When the polar Pca2₁ phase of ZrO2 with 6.25 cat.% Er and compensating vacancies on 1.56% of O sites (film orientation (001), biaxial strain +2%, one Zr30Er2O63 SQS, switching path: uniform, via Pbcm, oxygen through the cation planes) is calculated with r2SCAN+rVV10 (remark: this method missed its lab check; real films switch at far lower fields), the theoretical intrinsic coercivity from the steepest slope of the polarization-reversal path, forward is 14.7 MV/cm and the intrinsic E_c from the steepest slope of the path (backward) is 13.9 MV/cm. When a surface Hf atom (bonded to 6 O, and to O of the adsorbate; 1.0 Å below the adsorbate-free surface's top heavy atom) beside intact adsorbed hexafluoroacetylacetone (enol) on (001)-oriented monoclinic HfO2 after surface hydroxylation (7.6 × 10¹⁴ OH/cm² in bridging sites) (surface concentration Γ = 0.95 nm⁻²) is calculated with r2SCAN ΔSCF on r2SCAN+rVV10 geometries (remark: its lab check passed, but had no case like this; at best metastable, as a reacted form is lower; less sure for a transition metal in a compound), the E_B(Hf 4f7/2) − E_B(substrate Hf 4f7/2) is -0.02 eV, the Hf 4f7/2 CLS in the initial-state approximation, relative to the substrate peak is -0.18 eV and the final-state component of the Hf 4f7/2 CLS (referenced to the substrate line) is 0.16 eV. When an O atom (bonded to 2 In and 1 Zn; 3.46 Å from the defect) at an O vacancy holding two H (charge +2; as one H on metal and a hydroxyl; the missing O was bonded to 1 Ga and 3 Zn; nearest metals Zn at 1.9 Å, Zn at 2.0 Å, Zn at 2.3 Å, Ga at 3.1 Å and Zn at 3.4 Å) in amorphous mixed oxide of indium, gallium and zinc in the atomic proportions 2:1:3 is calculated with LAK on r2SCAN geometries (remark: such values missed their lab check; a learned potential made the glass), the electric quadrupole coupling constant C_Q of the O-17 nucleus is -3.73 MHz. We ran DFT-r2SCAN on C on O's site with added H near the interface of amorphous SiO2 on amorphous InGaZnO4 (model 2) (3.4 Å into the a-InGaZnO4 from interface 2) (remark: one site in one model; includes a wider rearrangement of the stack; an unsure charge correction; its depth differs with its charge; the passivant doesn't stay bonded at the defect; not checked against measurements) and found that its passivation energy with respect to molecular H2 for E_F at midgap of amorphous InGaZnO4 (exothermic < 0) is -1.28 eV. We ran transition-state theory with Eckart tunneling on r2SCAN-D4//ωB97X-D3(BJ) on the gas-phase protolysis Si(CH3)2(N(CH3)2)(OCH3) + CH3OH → Si(CH3)(N(CH3)2)(OCH3)2 + CH4 (remark: the same calculation in ωB97M-V missed its lab check on rates) and found that its log10(k_∞/cm³ molecule⁻¹ s⁻¹) at 100 °C is -37.6, its log10(k_∞/cm³ molecule⁻¹ s⁻¹) at 200 °C is -33.0, its log10(k_∞/cm³ molecule⁻¹ s⁻¹) at 300 °C is -30.0 and its log10(k_∞/cm³ molecule⁻¹ s⁻¹) at 400 °C is -27.8. We ran optB88-vdW//rev-vdW-DF2 on the reaction RhCl(CO)2* → Rh(CO)2* + Cl* on Rh(111) precovered with 15.9 Zn per nm² (1.01 nm² cell) (remark: the same calculation in rev-vdW-DF2 missed its lab check on clean surfaces' barriers) and found that its transition-state energy referenced to the vapor-phase reactant is -2.22 eV and its coverage-induced shift of the transition-state energy from its clean-surface value, both relative to the gas phase is 1.08 eV. When the C2H6–ScSi(010) adsorption system (scandium/silicon surface termination, Miller indices in the c < a < b setting) is calculated with detailed balance with unit sticking on rev-vdW-DF2 (remark: this method missed its lab check on binding energies), the log10 k_des (s⁻¹) at 200 °C is 11.0, the log10 k_des (s⁻¹) at 300 °C is 11.6 and the log10 k_des (s⁻¹) at 400 °C is 11.9. We ran r2SCAN on HSE06 geometries on a defect pair of substitutional In on the Ga site and substitutional Fe on the Ga site in beta-gallia (C2/m, monoclinic) (charge +1, spin 2, on the Ga site with 6 O at a mean 2.00 Å and the Ga site with 6 O at a mean 2.00 Å, about C1 symmetry, nucleus: O with 2 Ga at 1.84 Å and 1 Fe at 1.97 Å, 1.97 Å from the atom with the most spin) (remark: the ground state is unsure; in a test radical the isotropic part was over 25% off the all-electron value) and found that its Fermi contact hyperfine coupling a_iso of ¹⁷O is -27.0 MHz and its uniaxial hyperfine constant b of the oxygen-17 nucleus (A∥ = a + 2b) is -2.76 MHz. When interstitial molecular N2 in amorphous indium zinc oxide (In:Zn = 5:1) (void-adjacent site average) is calculated with HSE06 (relaxed in HSE06) + transition-state theory with r2SCAN prefactors (remark: a learned potential made the glass; not checked against measurements; a lower hop is often missed; one hop doesn't show how mobile it is), the log10 rate of the lowest-barrier N2 diffusion hop, in s⁻¹, charge state 0, T = 100 °C is -11.6, the log10 rate of the lowest-barrier N2 diffusion hop, in s⁻¹, charge state 0, T = 250 °C is -4.7 and the log10 rate of the lowest-barrier N2 diffusion hop, in s⁻¹, charge state 0, T = 400 °C is -0.9. We ran DFT-r2SCAN on t-phase HfO2 (space group P42/nmc) with 6.25 cation% Sr and 6.25 cation% W (zero stress, one Hf28Sr2W2O64 special quasirandom structure (SQS)) (remark: the same calculation in r2SCAN+rVV10 missed its lab check; the tetragonal cell is distorted, and is tetragonal only on average) and found that its average clamped static dielectric constant is 28.6, its smallest principal component of the clamped static dielectric tensor is 24.8, its intermediate principal static κ at fixed strain is 28.5 and its highest principal static relative permittivity at constant strain is 32.6. We ran r2SCAN molecular dynamics on one impact of a neutral 25 eV H atom on monolayer of WSe2 (incident along the normal, on a line that passes 0.51 Å from Se at the top and 1.48 Å from W 1.7 Å below the top, slab at 0 K, depths below the host's highest atom, negative above it) (remark: the pseudopotentials make the closest collision's repulsion too low; one trajectory, not a mean) and found that its depth coordinate of the projectile at time 0.1 fs is -3.11 Å, its depth coordinate of the projectile at time 1 fs is -2.48 Å, its depth coordinate of the projectile at time 1.9 fs is -1.85 Å, its depth coordinate of the projectile at time 2.9 fs is -1.22 Å, its depth coordinate of the projectile at time 4.1 fs is -0.54 Å and its depth coordinate of the projectile at time 5.2 fs is -0.36 Å. When V_O near the Al2O3/In0.5Ga0.5As(001) interface (As-terminated In0.5Ga0.5As) (3.6 Å into the amorphous Al2O3 from interface 2, the lower As-terminated (001) face of In0.5Ga0.5As against Al2O3, at a site bonded to 3 Al) is calculated with HISS (remark: one site in one model; shallow levels aren't counted; includes a wider rearrangement of the stack; a lower structure may be missing), the stable charge state across the In0.5Ga0.5As band gap is 2 e. When a defect pair of substitutional Sn on the Si site and substitutional Ge on the Si site in alpha-quartz silicon(IV) oxide (charge -1, spin 1/2, about C1 symmetry, nucleus: Ge with 4 O at 1.71 to 1.75 Å, part of the defect, 3.0 Å from the atom with the most spin) is calculated with DFT-HSE06 (remark: a lower, rearranged state exists; the isotropic part lacks core polarization), the ⁷³Ge Fermi contact hyperfine interaction is 2.91 MHz and the ⁷³Ge anisotropic hf coupling A_aniso (A∥ = A_iso + 2A_aniso) is 0.27 MHz. When the reaction AlH(Cp)* → AlH* + (Cp)* on Al/Co-terminated CoAl(110) is calculated with harmonic transition-state theory on rev-vdW-DF2 (remark: this method missed its lab check on barriers; an adsorbate's ring lies on the surface, and has nearly left its metal), the log10(k_f/s⁻¹) at 200 °C is 5.6, the log10(k_f/s⁻¹) at 300 °C is 7.0 and the log10(k_f/s⁻¹) at 400 °C is 8.0. We ran DFT-r2SCAN on nitrogen on the oxygen site with added hydrogen near the interface of a-HfO2 on a-InGa3Zn2O8 (2.3 Å into the a-InGa3Zn2O8 from interface 1) (remark: one site in one model; the passivant doesn't stay bonded at the defect; its depth differs with its charge; this method missed its lab check) and found that its O-H bond length, charge state +5 is 0.983 Å, its harmonic ν(O-H) at charge state +5 is 3284 cm⁻¹, its O-H stretch wavenumber with anharmonic correction, charge +5 is 2935 cm⁻¹, its harmonic O-D stretch wavenumber at charge state +5 is 2391 cm⁻¹ and its ν_anh(O-D), charge +5 is 2209 cm⁻¹. When the band of the umbrella of CH3 bonded to Si (3 modes per cell) at the reacting site after the step SiMe3(NMe2) → SiMe3* + NMe2* on bare Cu(100) (1.0 nm² cell) is calculated with rev-vdW-DF2 (remark: such values missed their lab check in r2SCAN+rVV10; the product may have lower forms), the harmonic freq. (intensity-weighted avg.) is 1219 cm⁻¹.